Relaxed structures from a DFT study of C on O's site next to Sn on Ga's site in Ga2O3 (C2/m)

They can include metastable forms and reference structures, such as a clean host or a free molecule. Learned potentials proposed many of the starting structures, and made any amorphous part.

A periodic cell (CGa67O101Sn, charge +1), relaxed in HSE06:
170
Lattice="-3.3664 -4.563 -11.2802 -1.3865 -12.168 5.6401 -10.8923 6.084 -5.6401" pbc="T T T"
Ga -13.568 1.512 -15.269
O -13.086 -4.58 -13.479
O -13.109 -1.529 -13.491
O -13.12 1.508 -13.496
Ga -10.21 -3.052 -12.944
Ga -10.203 -0.023 -12.949
O -9.216 -4.568 -12.651
O -9.21 -1.541 -12.659
Ga -13.428 -6.094 -12.31
Ga -13.418 -3.055 -12.328
Ga -13.435 -0.007 -12.33
O -5.407 -4.572 -11.652
O -11.552 -0.007 -11.654
O -11.54 -6.103 -11.606
O -11.548 -3.048 -11.642
O -13.594 -7.614 -10.892
O -7.458 -6.088 -10.926
O -13.586 -4.58 -10.905
O -7.46 -3.054 -10.919
O -13.597 -1.525 -10.923
Ga -11.716 -10.64 -10.21
Ga -11.725 -7.603 -10.181
Ga -5.566 -6.089 -10.239
Ga -11.713 -4.565 -10.203
Ga -5.568 -3.05 -10.234
Ga -11.712 -1.519 -10.241
Ga -11.732 1.521 -10.249
O -9.798 1.517 -9.952
O -3.653 -6.095 -9.932
O -9.796 -4.548 -9.914
O -9.801 -1.519 -9.917
O -9.797 -7.608 -9.754
Ga -8.804 -9.156 -9.657
Ga -8.806 -6.059 -9.658
Ga -8.805 -3.03 -9.624
Ga -8.811 -0.007 -9.633
O -12.069 -12.171 -9.083
O -5.911 -7.613 -9.077
O -5.903 -4.574 -9.083
O -12.057 -3.03 -9.074
O -5.908 -1.531 -9.076
O -12.048 0.013 -9.083
O -11.947 3.086 -9.093
O -12.021 -9.128 -9.024
O -12.021 -6.081 -9.018
O -8.33 -12.214 -7.857
O -8.299 -9.217 -7.882
O -8.301 -5.995 -7.881
O -8.334 -2.996 -7.851
O -8.355 0.029 -7.858
Ga -5.447 -13.693 -7.297
Ga -5.434 -10.667 -7.303
Ga -5.383 -7.62 -7.324
Ga -5.459 -4.57 -7.305
Ga -11.595 -3.018 -7.299
Ga -5.471 -1.522 -7.297
Ga -11.596 0.013 -7.306
Ga -11.582 3.056 -7.295
Ga -11.6 -9.141 -7.225
Ga -11.602 -6.068 -7.221
O -4.444 -12.183 -7.01
O -10.585 -10.69 -7.022
O -4.439 -9.15 -7.01
O -4.456 -6.082 -7.013
O -10.59 -4.519 -7.013
O -4.485 -3.044 -7.01
O -10.603 -1.499 -7.014
O -10.605 1.531 -7.019
O -10.584 4.571 -7.041
Ga -8.682 -13.723 -6.688
Ga -8.669 -10.736 -6.684
Sn -8.673 -7.607 -6.687
Ga -8.679 -4.476 -6.679
Ga -2.59 -3.062 -6.709
Ga -8.694 -1.482 -6.687
Ga -8.7 1.538 -6.699
C -10.739 -7.604 -6.393
O -6.791 -13.707 -6.002
O -6.769 -10.684 -6.003
O -13.035 -9.168 -5.987
O -6.742 -7.613 -6.015
O -13.036 -6.038 -5.981
O -6.783 -4.536 -5.995
O -6.809 -1.501 -5.996
O -6.821 1.547 -6.017
O -8.84 -12.196 -5.276
O -2.734 -4.577 -5.271
O -8.85 -3.017 -5.266
O -2.785 -1.516 -5.272
O -8.859 0.013 -5.279
O -8.858 3.05 -5.302
O -8.748 -9.242 -5.223
O -8.752 -5.974 -5.216
O -10.995 -7.603 -4.87
Ga -13.238 -7.602 -4.66
Ga -6.942 -12.189 -4.591
Ga -6.967 -3.022 -4.583
Ga -6.986 0.01 -4.586
Ga -6.97 3.046 -4.601
Ga -6.896 -9.171 -4.545
Ga -6.907 -6.038 -4.533
O -5.044 -15.219 -4.274
O -5.034 -12.177 -4.267
O -5.012 -9.13 -4.274
O -5.026 -6.088 -4.263
O -11.184 -4.553 -4.299
O -5.066 -3.042 -4.251
O -11.186 -1.517 -4.268
O -5.082 0.018 -4.262
O -11.18 1.519 -4.27
Ga -4.06 -13.701 -3.971
Ga -4.041 -10.661 -3.979
Ga -10.152 -9.184 -4.029
Ga -4.029 -7.607 -3.977
Ga -10.153 -6.02 -4.017
Ga -4.061 -4.554 -3.977
Ga -10.201 -3.028 -3.971
Ga -4.116 -1.507 -3.97
Ga -10.196 -0.001 -3.971
Ga -10.188 3.036 -3.987
O -7.267 -10.674 -3.416
O -7.272 -7.606 -3.445
O -7.277 -4.534 -3.397
O -7.304 -1.514 -3.418
O -7.321 1.531 -3.437
O -9.793 -9.083 -2.26
O -3.624 -13.691 -2.193
O -3.618 -10.638 -2.201
O -3.592 -7.601 -2.202
O -9.783 -6.107 -2.248
O -3.589 -4.552 -2.208
O -9.729 -3.054 -2.197
O -3.595 -1.522 -2.215
O -3.584 1.501 -2.213
Ga -6.835 -7.596 -1.657
Ga -6.838 -10.643 -1.638
Ga -6.83 -4.549 -1.623
Ga -6.848 -1.52 -1.644
O -5.872 -12.171 -1.353
O -5.854 -9.117 -1.37
O -5.843 -6.076 -1.372
O -11.981 -4.564 -1.371
O -5.852 -3.03 -1.302
Ga -3.977 -12.153 -1.061
Ga -3.927 -6.081 -1.053
Ga -3.926 -3.039 -1.053
Ga -3.933 -0.007 -1.052
Ga -3.941 -9.118 -1.04
Ga -10.074 -7.596 -1.037
Ga -10.075 -4.561 -1.035
O -2.051 -9.117 -0.363
O -8.196 -7.597 -0.382
O -2.044 -6.076 -0.367
O -2.039 -3.038 -0.37
O -8.184 -4.568 -0.34
O -4.128 -10.623 0.38
O -4.097 -7.599 0.364
O -10.234 -6.076 0.355
O -4.092 -4.56 0.354
Ga -2.231 -10.642 1.039
Ga -2.208 -7.609 1.046
Ga -2.198 -4.573 1.042
O -6.453 -9.121 1.369
O -6.433 -6.1 1.359
Ga -5.469 -10.638 1.664
Ga -5.441 -7.618 1.654
O -2.44 -12.206 2.19
O -2.534 -9.134 2.207
O -2.533 -6.09 2.203
Ga -2.076 -12.166 3.988

A periodic cell (CGa67O101Sn, charge -1), relaxed in HSE06:
170
Lattice="-3.3664 -4.563 -11.2802 -1.3865 -12.168 5.6401 -10.8923 6.084 -5.6401" pbc="T T T"
Ga -13.564 -1.52 -15.251
Ga -13.574 1.507 -15.249
O -13.096 -4.557 -13.493
O -13.113 -1.526 -13.477
O -13.144 1.49 -13.474
Ga -10.204 -3.038 -12.937
Ga -10.206 0.001 -12.935
O -9.223 -4.561 -12.65
O -9.221 -1.516 -12.638
Ga -13.436 -6.078 -12.33
Ga -13.441 -3.05 -12.328
Ga -13.464 -0.02 -12.308
O -11.553 -6.073 -11.652
O -5.432 -4.575 -11.606
O -11.551 -3.042 -11.644
O -11.548 -0.028 -11.638
O -13.604 -7.599 -10.919
O -7.475 -6.096 -10.915
O -13.606 -4.558 -10.938
O -7.463 -3.038 -10.908
O -13.613 -1.533 -10.91
Ga -11.698 1.472 -10.25
Ga -11.725 -10.639 -10.223
Ga -11.712 -7.597 -10.224
Ga -5.592 -6.092 -10.225
Ga -11.704 -4.569 -10.228
Ga -5.592 -3.052 -10.221
Ga -11.709 -1.54 -10.232
O -9.792 -7.612 -9.919
O -3.671 -6.095 -9.907
O -9.782 -4.559 -9.927
O -9.791 -1.529 -9.905
O -9.773 1.508 -9.902
Ga -8.808 -9.129 -9.623
Ga -8.819 -6.087 -9.618
Ga -8.801 -3.047 -9.611
Ga -8.796 -0.017 -9.618
O -12.083 -12.154 -9.059
O -12.055 -9.122 -9.071
O -5.915 -7.621 -9.082
O -11.996 -6.081 -9.097
O -5.939 -4.58 -9.069
O -12.04 -3.047 -9.079
O -5.886 -1.517 -9.073
O -12.033 -0.017 -9.071
O -11.998 2.998 -9.054
O -8.344 -12.174 -7.854
O -8.324 -9.141 -7.856
O -8.319 -6.089 -7.858
O -8.3 -3.033 -7.851
O -8.328 -0.001 -7.847
Ga -5.452 -10.662 -7.32
Ga -11.568 -9.125 -7.307
Ga -5.465 -7.628 -7.305
Ga -11.609 -6.071 -7.269
Ga -5.49 -4.592 -7.299
Ga -11.578 -3.046 -7.298
Ga -5.421 -1.513 -7.292
Ga -11.576 -0.007 -7.295
Ga -11.569 3.033 -7.266
O -10.542 -4.538 -7.066
O -4.458 -12.175 -7.027
O -10.588 -10.656 -7.015
O -4.464 -9.141 -7.031
O -10.56 -7.622 -7.035
O -4.488 -6.105 -7.009
O -4.512 -3.079 -7.012
O -10.575 -1.519 -7.025
O -10.581 1.513 -7.003
O -10.591 4.561 -6.987
Ga -8.686 -13.69 -6.687
Ga -8.676 -10.656 -6.698
Ga -8.682 -7.609 -6.705
Ga -8.682 -4.563 -6.704
Ga -2.608 -3.077 -6.686
Ga -8.667 -1.522 -6.693
Ga -8.665 1.509 -6.673
O -6.792 -13.698 -6.021
O -6.79 -10.664 -6.017
O -12.935 -9.247 -6.034
O -6.81 -7.615 -6.014
C -13.006 -6.008 -6.004
O -6.818 -4.575 -5.997
O -6.779 -1.505 -6.004
O -6.778 1.517 -5.995
O -8.84 -12.181 -5.277
O -8.832 -9.16 -5.28
O -8.847 -6.088 -5.293
O -2.724 -4.626 -5.261
O -8.842 -3.017 -5.282
O -8.839 0.011 -5.28
O -8.849 3.042 -5.262
O -2.836 -1.759 -5.216
Ga -6.953 -12.174 -4.604
Ga -6.969 -9.126 -4.6
Sn -13.113 -7.545 -4.642
Ga -6.979 -6.083 -4.599
Ga -6.993 -3.046 -4.589
Ga -6.954 0.01 -4.596
Ga -6.975 3.054 -4.577
O -5.07 -15.243 -4.294
O -5.044 -12.172 -4.302
O -5.07 -9.097 -4.332
O -5.074 -6.082 -4.273
O -11.166 -1.505 -4.278
O -5.054 0.011 -4.254
O -11.179 1.525 -4.276
O -11.079 -7.628 -4.168
O -11.139 -4.545 -4.203
O -5.117 -3.08 -4.235
Ga -4.086 -13.717 -4.023
Ga -4.092 -10.622 -4.048
Ga -4.076 -7.596 -3.983
Ga -10.149 -6.056 -3.961
Ga -4.076 -4.568 -3.982
Ga -10.181 -3.024 -3.97
Ga -4.143 -1.549 -3.954
Ga -10.185 0.01 -3.986
Ga -10.129 -9.167 -3.947
O -7.277 -10.653 -3.434
O -7.332 -7.601 -3.445
O -7.355 -4.57 -3.432
O -7.304 -1.509 -3.437
O -7.31 1.526 -3.427
O -3.687 -13.767 -2.251
O -3.684 -10.542 -2.288
O -9.699 -9.142 -2.17
O -3.638 -7.572 -2.213
O -9.711 -6.077 -2.175
O -3.612 -4.553 -2.209
O -9.71 -3.024 -2.195
O -3.637 -1.532 -2.193
O -3.637 1.524 -2.192
Ga -6.808 -10.644 -1.652
Ga -6.876 -7.58 -1.668
Ga -6.868 -4.551 -1.665
Ga -6.85 -1.514 -1.663
O -5.805 -12.163 -1.366
O -5.89 -9.085 -1.382
O -5.878 -6.065 -1.379
O -5.871 -3.039 -1.374
O -11.974 -4.551 -1.338
Ga -3.856 -12.122 -1.202
Ga -3.968 -9.092 -1.033
Ga -10.068 -7.6 -1.035
Ga -3.954 -6.069 -1.048
Ga -10.067 -4.548 -1.042
Ga -3.955 -3.043 -1.039
Ga -3.942 -0.002 -1.049
O -2.048 -9.003 -0.408
O -2.038 -6.052 -0.377
O -2.045 -3.041 -0.367
O -8.197 -7.589 -0.346
O -8.191 -4.552 -0.35
O -4.19 -10.44 0.386
O -4.114 -7.538 0.36
O -10.247 -6.081 0.382
O -4.104 -4.553 0.356
Ga -2.224 -10.647 0.973
Ga -2.196 -7.603 1.016
Ga -2.203 -4.568 1.032
O -6.48 -9.094 1.41
O -6.445 -6.076 1.379
Ga -5.466 -10.616 1.666
Ga -5.45 -7.597 1.652
O -2.505 -9.124 2.173
O -2.536 -6.087 2.187
O -2.663 -12.132 2.36
Ga -2.083 -9.134 3.949
Ga -2.077 -12.155 4.065

A periodic cell (CGa67O101Sn, charge +1), relaxed in DD-r2SCAN (26.5% exact exchange):
170
Lattice="-3.3153 -4.5262 -11.2031 -1.3831 -12.0698 5.6015 -10.7797 6.0349 -5.6015" pbc="T T T"
Ga -13.405 1.498 -15.164
O -12.928 -4.544 -13.389
O -12.952 -1.518 -13.399
O -12.962 1.496 -13.404
Ga -10.093 -3.029 -12.857
Ga -10.088 -0.025 -12.862
O -9.102 -4.533 -12.569
O -9.096 -1.53 -12.576
Ga -13.276 -6.046 -12.227
Ga -13.266 -3.032 -12.243
Ga -13.283 -0.008 -12.245
O -5.331 -4.537 -11.568
O -11.412 -3.025 -11.559
O -11.418 -0.009 -11.571
O -11.405 -6.055 -11.526
O -7.369 -6.04 -10.855
O -13.45 -1.514 -10.854
O -13.447 -7.553 -10.825
O -13.439 -4.544 -10.837
O -7.371 -3.031 -10.849
Ga -5.495 -6.041 -10.169
Ga -5.497 -3.027 -10.165
Ga -11.582 -1.508 -10.172
Ga -11.603 1.506 -10.178
Ga -11.588 -10.558 -10.144
Ga -11.596 -7.543 -10.117
Ga -11.584 -4.528 -10.137
O -3.601 -6.047 -9.86
O -9.688 1.504 -9.883
O -9.687 -4.512 -9.844
O -9.691 -1.508 -9.847
O -9.688 -7.548 -9.685
Ga -8.699 -9.084 -9.591
Ga -8.701 -6.011 -9.592
Ga -8.697 -3.007 -9.558
Ga -8.704 -0.008 -9.567
O -11.946 -12.075 -9.021
O -11.902 -9.058 -8.968
O -5.846 -7.552 -9.012
O -11.902 -6.031 -8.962
O -5.838 -4.537 -9.02
O -11.934 -3.006 -9.012
O -5.843 -1.52 -9.014
O -11.924 0.01 -9.02
O -11.822 3.059 -9.031
O -8.228 -12.116 -7.804
O -8.198 -9.144 -7.829
O -8.2 -5.947 -7.828
O -8.232 -2.973 -7.798
O -8.253 0.027 -7.805
Ga -5.373 -10.581 -7.254
Ga -5.319 -7.559 -7.272
Ga -5.398 -4.533 -7.256
Ga -11.477 -2.994 -7.251
Ga -11.477 0.012 -7.256
Ga -5.386 -13.583 -7.248
Ga -11.489 -9.074 -7.183
Ga -11.491 -6.015 -7.179
Ga -5.411 -1.511 -7.249
Ga -11.464 3.029 -7.245
O -4.386 -12.086 -6.965
O -10.47 -10.605 -6.979
O -4.38 -9.078 -6.965
O -4.396 -6.032 -6.967
O -10.475 -4.484 -6.97
O -4.427 -3.02 -6.965
O -10.486 -1.488 -6.969
O -10.489 1.518 -6.974
O -10.47 4.533 -6.994
Ga -2.551 -3.038 -6.661
Ga -8.603 1.525 -6.653
Ga -8.584 -13.613 -6.642
Ga -8.573 -10.65 -6.638
Sn -8.575 -7.546 -6.642
Ga -8.583 -4.441 -6.633
Ga -8.597 -1.472 -6.641
C -10.63 -7.544 -6.367
O -6.712 -13.597 -5.958
O -6.69 -10.598 -5.959
O -6.66 -7.552 -5.969
O -6.704 -4.501 -5.95
O -6.729 -1.49 -5.952
O -6.741 1.534 -5.973
O -12.897 -9.099 -5.944
O -12.898 -5.986 -5.938
O -8.766 3.024 -5.27
O -8.748 -12.098 -5.244
O -8.658 -9.166 -5.192
O -8.662 -5.929 -5.185
O -2.699 -4.542 -5.238
O -8.758 -2.993 -5.235
O -2.744 -1.505 -5.239
O -8.767 0.012 -5.247
O -10.891 -7.543 -4.83
Ga -6.868 -12.092 -4.56
Ga -13.089 -7.542 -4.631
Ga -6.892 -2.999 -4.554
Ga -6.911 0.009 -4.557
Ga -6.896 3.02 -4.57
Ga -6.822 -9.098 -4.514
Ga -6.833 -5.991 -4.504
O -11.072 -4.517 -4.269
O -4.988 -15.097 -4.243
O -4.978 -12.08 -4.236
O -4.956 -9.057 -4.242
O -4.97 -6.04 -4.23
O -5.009 -3.018 -4.219
O -11.073 -1.505 -4.237
O -5.025 0.016 -4.231
O -11.067 1.507 -4.237
Ga -3.988 -10.576 -3.952
Ga -10.048 -9.107 -4.002
Ga -10.05 -5.976 -3.991
Ga -10.077 3.011 -3.959
Ga -4.007 -13.591 -3.944
Ga -3.975 -7.546 -3.949
Ga -4.009 -4.518 -3.949
Ga -10.091 -3.004 -3.945
Ga -4.059 -1.496 -3.944
Ga -10.085 -0.001 -3.944
O -7.198 -10.589 -3.392
O -7.202 -7.546 -3.422
O -7.206 -4.498 -3.375
O -7.235 -1.502 -3.397
O -7.251 1.517 -3.413
O -3.574 -13.582 -2.179
O -3.57 -10.553 -2.186
O -9.689 -9.011 -2.246
O -3.543 -7.54 -2.187
O -9.679 -6.059 -2.235
O -3.54 -4.516 -2.193
O -9.624 -3.031 -2.185
O -3.545 -1.511 -2.2
O -3.535 1.487 -2.199
Ga -6.772 -10.559 -1.628
Ga -6.769 -7.535 -1.647
Ga -6.764 -4.513 -1.615
Ga -6.783 -1.509 -1.635
O -5.792 -9.044 -1.364
O -5.781 -6.028 -1.365
O -11.862 -4.527 -1.365
O -5.81 -12.075 -1.347
O -5.789 -3.006 -1.298
Ga -3.934 -12.056 -1.052
Ga -3.898 -9.046 -1.033
Ga -9.975 -7.536 -1.03
Ga -3.884 -6.033 -1.045
Ga -9.974 -4.526 -1.03
Ga -3.882 -3.015 -1.045
Ga -3.89 -0.008 -1.044
O -2.026 -9.044 -0.358
O -8.113 -7.537 -0.377
O -2.019 -6.028 -0.36
O -2.015 -3.015 -0.362
O -8.101 -4.532 -0.336
O -10.139 -6.028 0.348
O -4.054 -4.524 0.348
O -4.091 -10.537 0.373
O -4.059 -7.537 0.358
Ga -2.211 -10.555 1.032
Ga -2.188 -7.547 1.038
Ga -2.179 -4.536 1.035
O -6.394 -9.048 1.362
O -6.376 -6.053 1.352
Ga -5.386 -7.558 1.643
Ga -5.414 -10.553 1.653
O -2.424 -12.109 2.174
O -2.52 -9.06 2.192
O -2.52 -6.041 2.189
Ga -2.067 -12.068 3.959

A periodic cell (CGa67O101Sn, charge -1), relaxed in DD-r2SCAN (26.5% exact exchange):
170
Lattice="-3.3153 -4.5262 -11.2031 -1.3831 -12.0698 5.6015 -10.7797 6.0349 -5.6015" pbc="T T T"
Ga -13.399 -1.507 -15.146
Ga -13.408 1.495 -15.144
O -12.935 -4.521 -13.4
O -12.952 -1.514 -13.384
O -12.982 1.476 -13.382
Ga -10.084 -3.013 -12.847
Ga -10.087 0.002 -12.847
O -9.106 -4.524 -12.565
O -9.104 -1.504 -12.552
Ga -13.281 -6.029 -12.244
Ga -13.285 -3.025 -12.242
Ga -13.307 -0.02 -12.223
O -11.415 -6.024 -11.568
O -11.413 -3.018 -11.559
O -11.411 -0.029 -11.553
O -5.353 -4.538 -11.523
O -13.455 -4.522 -10.865
O -13.453 -7.538 -10.847
O -7.382 -6.046 -10.843
O -7.371 -3.013 -10.835
O -13.462 -1.521 -10.838
Ga -11.593 -10.554 -10.152
Ga -11.579 -7.537 -10.153
Ga -5.517 -6.043 -10.155
Ga -11.572 -4.532 -10.157
Ga -11.577 -1.528 -10.161
Ga -11.566 1.459 -10.178
Ga -5.517 -3.026 -10.15
O -9.67 -4.523 -9.856
O -9.679 -7.552 -9.848
O -3.616 -6.045 -9.837
O -9.678 -1.518 -9.833
O -9.661 1.496 -9.83
Ga -8.698 -9.056 -9.555
Ga -8.709 -6.039 -9.551
Ga -8.687 -0.018 -9.55
Ga -8.692 -3.023 -9.543
O -11.956 -12.056 -8.996
O -11.93 -9.049 -9.008
O -5.845 -7.559 -9.018
O -11.869 -6.033 -9.034
O -5.869 -4.543 -9.007
O -11.914 -3.023 -9.015
O -5.816 -1.504 -9.007
O -11.906 -0.018 -9.006
O -11.871 2.972 -8.99
O -8.238 -12.076 -7.798
O -8.216 -9.068 -7.801
O -8.211 -6.04 -7.804
O -8.192 -3.009 -7.796
O -8.223 -0.002 -7.792
Ga -5.388 -10.576 -7.268
Ga -11.446 -9.051 -7.257
Ga -5.4 -7.567 -7.254
Ga -11.48 -6.022 -7.221
Ga -5.425 -4.556 -7.249
Ga -11.457 -3.024 -7.247
Ga -5.355 -1.502 -7.24
Ga -11.453 -0.009 -7.244
Ga -11.446 3.007 -7.215
O -4.396 -12.077 -6.979
O -10.469 -10.57 -6.969
O -4.401 -9.067 -6.983
O -10.438 -7.563 -6.993
O -4.425 -6.057 -6.962
O -10.419 -4.501 -7.024
O -4.45 -3.056 -6.965
O -10.456 -1.509 -6.979
O -10.461 1.499 -6.956
O -10.472 4.524 -6.942
Ga -8.579 -7.548 -6.657
Ga -8.579 -4.527 -6.657
Ga -8.586 -13.579 -6.638
Ga -8.575 -10.57 -6.65
Ga -2.564 -3.054 -6.64
Ga -8.566 -1.511 -6.645
Ga -8.565 1.497 -6.625
O -6.71 -13.587 -5.973
O -6.707 -10.578 -5.969
O -12.795 -9.174 -5.988
O -6.726 -7.552 -5.968
C -12.861 -5.959 -5.962
O -6.734 -4.538 -5.95
O -6.696 -1.494 -5.957
O -6.695 1.505 -5.949
O -8.752 -6.038 -5.26
O -8.745 -12.081 -5.242
O -8.737 -9.085 -5.247
O -2.685 -4.589 -5.228
O -8.748 -2.993 -5.248
O -2.799 -1.747 -5.182
O -8.744 0.01 -5.246
O -8.754 3.017 -5.229
Ga -6.876 -12.075 -4.57
Ga -6.89 -9.053 -4.567
Sn -12.976 -7.484 -4.609
Ga -6.901 -6.034 -4.567
Ga -6.915 -3.021 -4.557
Ga -6.877 0.01 -4.563
Ga -6.897 3.029 -4.546
O -5.011 -15.12 -4.262
O -4.985 -12.073 -4.269
O -5.011 -9.022 -4.299
O -5.014 -6.033 -4.24
O -11.025 -4.506 -4.167
O -5.057 -3.055 -4.201
O -11.051 -1.491 -4.244
O -4.996 0.012 -4.219
O -11.063 1.513 -4.242
O -10.962 -7.569 -4.132
Ga -4.031 -13.606 -3.996
Ga -4.037 -10.535 -4.02
Ga -4.019 -7.534 -3.954
Ga -4.019 -4.531 -3.954
Ga -10.071 0.011 -3.957
Ga -10.014 -9.095 -3.918
Ga -10.038 -6.006 -3.934
Ga -10.068 -2.997 -3.941
Ga -4.088 -1.535 -3.924
O -7.204 -10.566 -3.407
O -7.26 -7.54 -3.42
O -7.282 -4.533 -3.408
O -7.232 -1.497 -3.412
O -7.239 1.513 -3.401
O -3.637 -10.454 -2.272
O -3.64 -13.658 -2.236
O -9.589 -9.069 -2.153
O -3.585 -7.51 -2.197
O -9.602 -6.028 -2.161
O -3.56 -4.515 -2.193
O -9.599 -2.999 -2.18
O -3.584 -1.52 -2.177
O -3.585 1.513 -2.174
Ga -6.808 -7.517 -1.656
Ga -6.799 -4.513 -1.654
Ga -6.781 -1.501 -1.65
Ga -6.738 -10.557 -1.638
O -5.74 -12.064 -1.356
O -5.824 -9.009 -1.374
O -5.812 -6.015 -1.371
O -5.805 -3.014 -1.365
O -11.85 -4.513 -1.329
Ga -3.811 -12.023 -1.194
Ga -3.921 -9.017 -1.025
Ga -9.964 -7.539 -1.027
Ga -3.907 -6.019 -1.039
Ga -9.962 -4.512 -1.034
Ga -3.908 -3.019 -1.03
Ga -3.894 -0.002 -1.04
O -2.02 -8.93 -0.399
O -2.01 -6.002 -0.369
O -2.017 -3.016 -0.359
O -8.11 -7.527 -0.339
O -8.104 -4.516 -0.343
O -4.147 -10.354 0.381
O -4.072 -7.476 0.356
O -10.148 -6.032 0.375
O -4.062 -4.516 0.351
Ga -2.2 -10.558 0.967
Ga -2.174 -7.54 1.012
Ga -2.18 -4.531 1.027
O -6.417 -9.021 1.407
O -6.383 -6.028 1.375
Ga -5.39 -7.537 1.643
Ga -5.406 -10.531 1.658
O -2.489 -9.048 2.162
O -2.518 -6.036 2.175
O -2.645 -12.031 2.344
Ga -2.071 -9.06 3.924
Ga -2.062 -12.056 4.039

A periodic cell (CGa67O101Sn, charge +1), relaxed in r2SCAN:
170
Lattice="-3.3555 -4.5596 -11.2827 -1.3864 -12.1589 5.6413 -10.8701 6.0794 -5.6413" pbc="T T T"
Ga -13.529 1.509 -15.27
O -13.036 -4.578 -13.483
O -13.061 -1.529 -13.494
O -13.072 1.506 -13.499
Ga -10.188 -3.052 -12.95
Ga -10.182 -0.026 -12.956
O -9.189 -4.566 -12.66
O -9.183 -1.542 -12.667
Ga -13.396 -6.09 -12.314
Ga -13.385 -3.054 -12.331
Ga -13.402 -0.008 -12.334
O -11.521 -0.009 -11.651
O -11.508 -6.1 -11.604
O -5.387 -4.571 -11.648
O -11.515 -3.047 -11.639
O -13.566 -7.609 -10.903
O -7.44 -6.085 -10.934
O -13.558 -4.577 -10.916
O -7.442 -3.054 -10.928
O -13.569 -1.526 -10.933
Ga -11.706 1.517 -10.25
Ga -11.691 -10.636 -10.214
Ga -11.7 -7.599 -10.185
Ga -5.55 -6.086 -10.24
Ga -11.687 -4.561 -10.208
Ga -5.552 -3.049 -10.236
Ga -11.685 -1.519 -10.244
O -9.776 1.514 -9.951
O -3.641 -6.092 -9.932
O -9.775 -4.545 -9.912
O -9.778 -1.519 -9.914
Ga -8.778 -9.152 -9.658
O -9.778 -7.604 -9.736
Ga -8.78 -6.055 -9.658
Ga -8.777 -3.029 -9.624
Ga -8.784 -0.008 -9.632
O -12.06 -12.164 -9.085
O -5.912 -7.608 -9.078
O -5.902 -4.57 -9.085
O -12.048 -3.028 -9.077
O -5.908 -1.531 -9.078
O -12.038 0.01 -9.085
O -11.937 3.08 -9.095
O -12.017 -9.126 -9.031
O -12.016 -6.075 -9.025
O -8.291 -12.207 -7.859
O -8.255 -9.218 -7.887
O -8.257 -5.984 -7.885
O -8.295 -2.994 -7.853
O -8.317 0.027 -7.86
Ga -5.438 -13.683 -7.302
Ga -5.425 -10.66 -7.308
Ga -5.369 -7.615 -7.328
Ga -5.449 -4.567 -7.309
Ga -11.575 -3.015 -7.304
Ga -5.462 -1.522 -7.302
Ga -11.576 0.012 -7.311
Ga -11.562 3.052 -7.299
Ga -11.583 -9.14 -7.236
Ga -11.585 -6.06 -7.231
O -10.557 4.566 -7.055
O -4.429 -12.175 -7.017
O -10.559 -10.684 -7.032
O -4.423 -9.145 -7.017
O -4.44 -6.077 -7.02
O -10.564 -4.516 -7.023
O -4.471 -3.042 -7.016
O -10.576 -1.498 -7.021
O -10.579 1.529 -7.027
Ga -8.659 -13.715 -6.69
Ga -8.647 -10.73 -6.687
Sn -8.649 -7.602 -6.695
Ga -8.657 -4.473 -6.682
Ga -2.579 -3.06 -6.71
Ga -8.672 -1.483 -6.689
Ga -8.678 1.535 -6.701
C -10.723 -7.6 -6.422
O -6.77 -13.698 -5.998
O -6.749 -10.677 -5.998
O -13.004 -9.168 -5.986
O -6.716 -7.608 -6.007
O -13.005 -6.029 -5.98
O -6.762 -4.533 -5.989
O -6.788 -1.5 -5.991
O -6.8 1.545 -6.013
O -8.822 -12.189 -5.283
O -2.729 -4.576 -5.279
O -8.832 -3.014 -5.274
O -2.773 -1.516 -5.28
O -8.842 0.013 -5.287
O -8.841 3.046 -5.31
O -8.732 -9.236 -5.232
O -8.737 -5.97 -5.224
O -10.986 -7.598 -4.866
Ga -13.198 -7.598 -4.661
Ga -6.926 -12.181 -4.591
Ga -6.95 -3.021 -4.584
Ga -6.969 0.009 -4.588
Ga -6.955 3.043 -4.602
Ga -6.881 -9.164 -4.546
Ga -6.891 -6.035 -4.536
O -5.032 -15.209 -4.271
O -5.022 -12.169 -4.264
O -5 -9.124 -4.271
O -5.014 -6.085 -4.258
O -11.163 -4.55 -4.297
O -11.163 -1.516 -4.266
O -5.069 0.017 -4.259
O -11.158 1.517 -4.266
O -5.053 -3.04 -4.245
Ga -4.043 -13.691 -3.969
Ga -4.024 -10.654 -3.977
Ga -10.129 -9.176 -4.026
Ga -4.011 -7.602 -3.975
Ga -10.131 -6.019 -4.015
Ga -4.045 -4.551 -3.976
Ga -10.174 -3.027 -3.97
Ga -4.095 -1.507 -3.97
Ga -10.168 -0.002 -3.969
Ga -10.16 3.033 -3.985
O -7.267 -10.666 -3.417
O -7.272 -7.601 -3.447
O -7.276 -4.531 -3.399
O -7.304 -1.513 -3.42
O -7.321 1.528 -3.438
O -9.754 -9.078 -2.26
O -3.596 -13.682 -2.193
O -3.592 -10.63 -2.201
O -3.564 -7.596 -2.202
O -9.744 -6.103 -2.248
O -3.561 -4.549 -2.209
O -9.691 -3.053 -2.199
O -3.566 -1.522 -2.215
O -3.556 1.498 -2.214
Ga -6.825 -7.59 -1.661
Ga -6.826 -10.636 -1.642
Ga -6.819 -4.546 -1.628
Ga -6.838 -1.52 -1.648
O -5.857 -12.163 -1.358
O -5.839 -9.11 -1.376
O -5.827 -6.072 -1.378
O -11.955 -4.561 -1.378
O -5.838 -3.028 -1.302
Ga -3.966 -12.145 -1.061
Ga -3.916 -6.078 -1.054
Ga -3.914 -3.037 -1.055
Ga -3.922 -0.008 -1.053
Ga -3.93 -9.112 -1.041
Ga -10.052 -7.592 -1.039
Ga -10.053 -4.558 -1.037
O -2.042 -9.11 -0.358
O -8.176 -7.592 -0.376
O -2.035 -6.072 -0.361
O -2.03 -3.037 -0.363
O -8.164 -4.565 -0.335
O -10.218 -6.073 0.348
O -4.086 -4.557 0.348
O -4.123 -10.615 0.373
O -4.091 -7.593 0.358
Ga -2.227 -10.633 1.04
Ga -2.203 -7.604 1.045
Ga -2.194 -4.57 1.043
O -6.442 -9.114 1.374
O -6.423 -6.098 1.363
Ga -5.453 -10.631 1.667
Ga -5.425 -7.614 1.657
O -2.451 -12.196 2.19
O -2.546 -9.127 2.207
O -2.544 -6.086 2.203
Ga -2.078 -12.157 3.986
